1. Y2RhGa3, thin film exposing the (10-10) face, thickness t ≈ 14 Å (ordered-cell indices), In substitution at the outermost Ga sites: DFT-PBEsol average nearest-neighbor distance 2.753 Å, vertical height h between the lowest and highest atoms 13.29 Å, minimum distance d_min from a substitution site to any atom in the rest of the slab 2.909 Å
2. Sn2Ge2Se3Te [Pm, monoclinic], Bi-on-Se substitution (BiSe) (site 4 of 6), substituted fraction x = 1/12: rVV10 substitutional energy 1.77 eV
3. InGaAl2N4 [I-42m, tetragonal], neutral Al vacancy (VAl), 32 atoms per supercell: DFT-r2SCAN total spin moment per cell 1 μ_B, maximum spin magnetic moment on a single atom 0.216 μ_B
4. BaCu2O2 [I41/amd, tetragonal], Rh-on-Cu substitution (RhCu), substituted fraction x = 1/12: PBEsol+SOC (remark: doubtful: the moment doesn't fit the electron count, so bands are partly filled on this k-mesh) total spin moment per cell 1.865 μ_B, maximum spin magnetic moment on a single atom 1.097 μ_B, magnitude of the largest atomic orbital magnetic moment 0.293 μ_B
5. Ag8Al3 (001) [C2/m, monoclinic], t_film = 10.1 Å: rev-vdW-DF2 calculated energy gap 0.00 eV
6. Nb5Pt [Cmmm, orthorhombic]: DFT-PBEsol mean density of states in a window of roughly ±0.4 eV centred on EF 0.855 states/eV per atom
7. Ba4PdAu (001) [C2/c, monoclinic], t_film = 12.7 Å: DFT-r2SCAN average nearest-neighbor distance 3.146 Å, film thickness t from the outermost nuclear positions 9.781 Å, shortest interatomic distance 3.083 Å
8. MoMnGaC (11-20) [P-3m1, trigonal], t_film = 5.9 Å: DFT-PBEsol net magnetization 0.56 Bohr magnetons per atom
9. Au6AgSn5 [Pm, monoclinic], neutral Sn vacancy (VSn) (site 1 of 5), 24-atom cell, μi = μi(pure element): DFT-HSE06 (remark: doubtful: it includes the strain energy of another functional's geometry) formation energy E_f 0.88 eV
10. ordered In1.5Al0.5Se3 [Cm, monoclinic], P-on-Se substitution (PSe) (site 2 of 6), substituted fraction x = 1/18: MS-PBEl total spin moment per cell 1 μ_B, maximum spin magnetic moment on a single atom 0.336 μ_B
11. KNaPH (11-20) [P3m1, trigonal], t_film = 7.4 Å: DFT-PBEsol IP 2.75 eV
12. Mg6S5Se [C2/m]: DFT-r2SCAN E_form -1.65 eV per atom